Relaxed structures from a DFT study of HI adsorbed on Ru(0001) precovered with 6.9 Cl per nm²

They can include metastable forms and reference structures, such as a clean host or a free molecule. Learned potentials proposed many of the starting structures, and made any amorphous part.

A slab (Cl7HIRu64), relaxed in rev-vdW-DF2 with the first 32 atoms held:
73
Lattice="10.8425 0 0 -5.4212 9.3898 0 0 0 25" pbc="T T F"
Ru 0 1.565 6
Ru 2.711 1.565 6
Ru 5.421 1.565 6
Ru 8.132 1.565 6
Ru -1.355 3.912 6
Ru 1.355 3.912 6
Ru 4.066 3.912 6
Ru 6.777 3.912 6
Ru -2.711 6.26 6
Ru 0 6.26 6
Ru 2.711 6.26 6
Ru 5.421 6.26 6
Ru -4.066 8.607 6
Ru -1.355 8.607 6
Ru 1.355 8.607 6
Ru 4.066 8.607 6
Ru 1.355 0.783 8.138
Ru 4.066 0.783 8.138
Ru 6.777 0.783 8.138
Ru 9.487 0.783 8.138
Ru 0 3.13 8.138
Ru 2.711 3.13 8.138
Ru 5.421 3.13 8.138
Ru 8.132 3.13 8.138
Ru -1.355 5.477 8.138
Ru 1.355 5.477 8.138
Ru 4.066 5.477 8.138
Ru 6.777 5.477 8.138
Ru -2.711 7.825 8.138
Ru 0 7.825 8.138
Ru 2.711 7.825 8.138
Ru 5.421 7.825 8.138
Ru 5.42 6.253 10.25
Ru -0.005 1.569 10.281
Ru 2.706 1.571 10.274
Ru 5.418 1.574 10.264
Ru 8.155 1.56 10.292
Ru -1.35 3.917 10.271
Ru 1.368 3.915 10.277
Ru 4.065 3.905 10.276
Ru 6.786 3.911 10.267
Ru 2.705 6.24 10.276
Ru -2.704 6.251 10.281
Ru 0.002 6.252 10.266
Ru -4.07 8.617 10.266
Ru -1.356 8.601 10.26
Ru 1.355 8.599 10.267
Ru 4.061 8.618 10.27
Ru 1.367 0.744 12.328
Ru 4.086 0.775 12.294
Ru 6.755 0.776 12.295
Ru -0.01 3.114 12.307
Ru 5.459 3.144 12.319
Ru 8.101 3.159 12.329
Ru -1.33 5.491 12.339
Ru 1.32 5.486 12.34
Ru 4.089 5.482 12.318
Ru 6.751 5.498 12.313
Ru -2.734 7.85 12.318
Ru -0.018 7.837 12.317
Ru 2.715 7.837 12.305
Ru 5.419 7.8 12.297
Ru 9.502 0.767 12.435
Ru 2.724 3.139 12.358
Cl 5.38 6.119 14.292
Cl -0.13 9.378 14.28
Cl -0.592 2.211 14.421
Cl 6.789 3.012 14.38
Cl -0.018 5.745 14.376
Cl 3.197 8.743 14.428
Cl -3.494 8.939 14.415
I 2.926 3.217 15.068
H 2.573 1.615 15.351

A slab (Cl7HIRu64), relaxed in rev-vdW-DF2 with the first 32 atoms held:
73
Lattice="10.8425 0 0 -5.4212 9.3898 0 0 0 25" pbc="T T F"
Ru 0 1.565 6
Ru 2.711 1.565 6
Ru 5.421 1.565 6
Ru 8.132 1.565 6
Ru -1.355 3.912 6
Ru 1.355 3.912 6
Ru 4.066 3.912 6
Ru 6.777 3.912 6
Ru -2.711 6.26 6
Ru 0 6.26 6
Ru 2.711 6.26 6
Ru 5.421 6.26 6
Ru -4.066 8.607 6
Ru -1.355 8.607 6
Ru 1.355 8.607 6
Ru 4.066 8.607 6
Ru 1.355 0.783 8.138
Ru 4.066 0.783 8.138
Ru 6.777 0.783 8.138
Ru 9.487 0.783 8.138
Ru 0 3.13 8.138
Ru 2.711 3.13 8.138
Ru 5.421 3.13 8.138
Ru 8.132 3.13 8.138
Ru -1.355 5.477 8.138
Ru 1.355 5.477 8.138
Ru 4.066 5.477 8.138
Ru 6.777 5.477 8.138
Ru -2.711 7.825 8.138
Ru 0 7.825 8.138
Ru 2.711 7.825 8.138
Ru 5.421 7.825 8.138
Ru 0.001 1.564 10.273
Ru 2.711 1.575 10.274
Ru 5.428 1.574 10.269
Ru 8.135 1.555 10.27
Ru -1.34 3.918 10.291
Ru 1.363 3.905 10.28
Ru 4.065 3.906 10.28
Ru 6.772 3.911 10.263
Ru 5.426 6.249 10.257
Ru -2.709 6.252 10.264
Ru -0.006 6.257 10.275
Ru 2.719 6.258 10.268
Ru -4.055 8.613 10.276
Ru -1.356 8.594 10.272
Ru 1.356 8.607 10.268
Ru 4.062 8.607 10.27
Ru 1.373 0.785 12.332
Ru 4.046 0.777 12.298
Ru 6.77 0.758 12.326
Ru 9.504 0.795 12.322
Ru 0.011 3.079 12.345
Ru 5.454 3.132 12.331
Ru 8.094 3.12 12.306
Ru 1.328 5.466 12.308
Ru 4.088 5.502 12.315
Ru 6.782 5.484 12.302
Ru -2.708 7.802 12.345
Ru 0.019 7.839 12.312
Ru 2.706 7.823 12.339
Ru 5.4 7.808 12.296
Ru 2.722 3.143 12.364
Ru -1.346 5.494 12.376
Cl 2.781 0.083 14.286
Cl 4.235 7 14.289
Cl 1.059 8.664 14.34
Cl -0.585 1.72 14.413
Cl 6.754 2.789 14.361
Cl 0.158 5.217 14.388
Cl -3.095 6.123 14.376
I 3.151 3.429 15.057
H 1.683 2.956 15.656

A slab (Cl7HIRu64), relaxed in rev-vdW-DF2 with the first 32 atoms held:
73
Lattice="10.8425 0 0 -5.4212 9.3898 0 0 0 25" pbc="T T F"
Ru 0 1.565 6
Ru 2.711 1.565 6
Ru 5.421 1.565 6
Ru 8.132 1.565 6
Ru -1.355 3.912 6
Ru 1.355 3.912 6
Ru 4.066 3.912 6
Ru 6.777 3.912 6
Ru -2.711 6.26 6
Ru 0 6.26 6
Ru 2.711 6.26 6
Ru 5.421 6.26 6
Ru -4.066 8.607 6
Ru -1.355 8.607 6
Ru 1.355 8.607 6
Ru 4.066 8.607 6
Ru 1.355 0.783 8.138
Ru 4.066 0.783 8.138
Ru 6.777 0.783 8.138
Ru 9.487 0.783 8.138
Ru 0 3.13 8.138
Ru 2.711 3.13 8.138
Ru 5.421 3.13 8.138
Ru 8.132 3.13 8.138
Ru -1.355 5.477 8.138
Ru 1.355 5.477 8.138
Ru 4.066 5.477 8.138
Ru 6.777 5.477 8.138
Ru -2.711 7.825 8.138
Ru 0 7.825 8.138
Ru 2.711 7.825 8.138
Ru 5.421 7.825 8.138
Ru -0.002 1.565 10.275
Ru 2.72 1.568 10.257
Ru 5.426 1.565 10.279
Ru 8.133 1.563 10.263
Ru -1.365 3.915 10.277
Ru 1.342 3.912 10.263
Ru 4.078 3.905 10.276
Ru 6.777 3.902 10.278
Ru -2.696 6.246 10.291
Ru -0.01 6.258 10.273
Ru 2.716 6.264 10.257
Ru 5.426 6.254 10.267
Ru -4.072 8.608 10.272
Ru -1.344 8.614 10.266
Ru 1.364 8.62 10.273
Ru 4.077 8.614 10.275
Ru 1.374 0.771 12.307
Ru 4.044 0.775 12.317
Ru 6.804 0.787 12.329
Ru 9.464 0.78 12.328
Ru 0.025 3.127 12.324
Ru 2.669 3.136 12.31
Ru 8.139 3.15 12.319
Ru 1.374 5.488 12.297
Ru 4.04 5.479 12.305
Ru 6.738 5.496 12.327
Ru -2.703 7.85 12.296
Ru -0.007 7.814 12.312
Ru 2.722 7.811 12.327
Ru 5.432 7.793 12.328
Ru 5.406 3.129 12.36
Ru -1.329 5.47 12.424
Cl 2.774 0.119 14.282
Cl 8.149 0.329 14.331
Cl 2.81 6.161 14.298
Cl 1.305 3.095 14.38
Cl -2.203 4.07 14.436
Cl 6.224 6.753 14.406
Cl -0.527 6.927 14.434
I 5.196 2.985 15.067
H 5.62 4.55 15.419

A slab (Cl7HIRu64), relaxed in rev-vdW-DF2 with the first 32 atoms held:
73
Lattice="10.8425 0 0 -5.4212 9.3898 0 0 0 25" pbc="T T F"
Ru 0 1.565 6
Ru 2.711 1.565 6
Ru 5.421 1.565 6
Ru 8.132 1.565 6
Ru -1.355 3.912 6
Ru 1.355 3.912 6
Ru 4.066 3.912 6
Ru 6.777 3.912 6
Ru -2.711 6.26 6
Ru 0 6.26 6
Ru 2.711 6.26 6
Ru 5.421 6.26 6
Ru -4.066 8.607 6
Ru -1.355 8.607 6
Ru 1.355 8.607 6
Ru 4.066 8.607 6
Ru 1.355 0.783 8.138
Ru 4.066 0.783 8.138
Ru 6.777 0.783 8.138
Ru 9.487 0.783 8.138
Ru 0 3.13 8.138
Ru 2.711 3.13 8.138
Ru 5.421 3.13 8.138
Ru 8.132 3.13 8.138
Ru -1.355 5.477 8.138
Ru 1.355 5.477 8.138
Ru 4.066 5.477 8.138
Ru 6.777 5.477 8.138
Ru -2.711 7.825 8.138
Ru 0 7.825 8.138
Ru 2.711 7.825 8.138
Ru 5.421 7.825 8.138
Ru 0.001 1.561 10.276
Ru 2.719 1.563 10.278
Ru 5.412 1.574 10.267
Ru 8.147 1.563 10.272
Ru -1.349 3.907 10.274
Ru 1.364 3.909 10.281
Ru 4.071 3.907 10.282
Ru 6.78 3.906 10.267
Ru 5.419 6.248 10.269
Ru -2.709 6.257 10.259
Ru 0.007 6.262 10.268
Ru 2.72 6.252 10.274
Ru -4.059 8.616 10.267
Ru -1.345 8.611 10.258
Ru 1.362 8.591 10.271
Ru 4.058 8.606 10.281
Ru 4.072 0.74 12.326
Ru 1.354 0.791 12.319
Ru 6.792 0.772 12.279
Ru -0.001 3.122 12.338
Ru 5.464 3.146 12.336
Ru 8.109 3.148 12.325
Ru -1.333 5.473 12.307
Ru 1.329 5.488 12.326
Ru 4.048 5.495 12.333
Ru 6.784 5.485 12.315
Ru -2.719 7.822 12.303
Ru -0.034 7.843 12.324
Ru 2.69 7.809 12.347
Ru 5.454 7.811 12.298
Ru 9.493 0.779 12.368
Ru 2.742 3.119 12.357
Cl 0.151 1.354 14.336
Cl -0.083 4.987 14.318
Cl -4.039 7.117 14.27
Cl 2.509 9.382 14.294
Cl 6.851 3.384 14.376
Cl -0.842 8.891 14.39
Cl 3.616 6.11 14.578
I 3.119 3.067 15.096
H 2.89 1.455 15.382

A slab (Cl7HIRu64), relaxed in rev-vdW-DF2 with the first 32 atoms held:
73
Lattice="10.8425 0 0 -5.4212 9.3898 0 0 0 25" pbc="T T F"
Ru 0 1.565 6
Ru 2.711 1.565 6
Ru 5.421 1.565 6
Ru 8.132 1.565 6
Ru -1.355 3.912 6
Ru 1.355 3.912 6
Ru 4.066 3.912 6
Ru 6.777 3.912 6
Ru -2.711 6.26 6
Ru 0 6.26 6
Ru 2.711 6.26 6
Ru 5.421 6.26 6
Ru -4.066 8.607 6
Ru -1.355 8.607 6
Ru 1.355 8.607 6
Ru 4.066 8.607 6
Ru 1.355 0.783 8.138
Ru 4.066 0.783 8.138
Ru 6.777 0.783 8.138
Ru 9.487 0.783 8.138
Ru 0 3.13 8.138
Ru 2.711 3.13 8.138
Ru 5.421 3.13 8.138
Ru 8.132 3.13 8.138
Ru -1.355 5.477 8.138
Ru 1.355 5.477 8.138
Ru 4.066 5.477 8.138
Ru 6.777 5.477 8.138
Ru -2.711 7.825 8.138
Ru 0 7.825 8.138
Ru 2.711 7.825 8.138
Ru 5.421 7.825 8.138
Ru 0.005 1.561 10.271
Ru 2.701 1.567 10.276
Ru 5.439 1.572 10.271
Ru 8.143 1.562 10.276
Ru -1.351 3.91 10.276
Ru 1.358 3.913 10.276
Ru 4.066 3.904 10.265
Ru 6.779 3.91 10.276
Ru -2.709 6.254 10.276
Ru 0.006 6.255 10.274
Ru 2.708 6.253 10.263
Ru 5.431 6.258 10.259
Ru -4.056 8.605 10.264
Ru -1.351 8.59 10.271
Ru 1.361 8.608 10.263
Ru 4.065 8.611 10.261
Ru 1.365 0.736 12.336
Ru 4.088 0.772 12.29
Ru 6.776 0.767 12.323
Ru 9.502 0.801 12.331
Ru 0.001 3.083 12.329
Ru 2.733 3.137 12.332
Ru 5.378 3.148 12.336
Ru 8.099 3.151 12.341
Ru -1.319 5.5 12.337
Ru 1.333 5.478 12.334
Ru 4.064 5.496 12.305
Ru 6.791 5.459 12.327
Ru -2.731 7.836 12.332
Ru 0.024 7.848 12.32
Ru 2.733 7.817 12.315
Ru 5.406 7.813 12.305
Cl 4.051 7.062 14.252
Cl 0.198 9.333 14.284
Cl -0.824 1.941 14.38
Cl 3.993 3.1 14.383
Cl 7.482 4.461 14.388
Cl 0.115 5.453 14.407
Cl -3.313 8.992 14.379
H 1.159 6.897 16.287
I 1.933 7.74 17.451
